{"formula": "La5Ni2Ir3", "sg": "Immm, No. 71", "case": "wavelength: 2000, thickness: 10", "xc": "r²SCAN+rVV10, for the best-conducting or the mean polarisation", "lowest plasmon energy (best-conducting or mean polarization) [eV]": 11.25}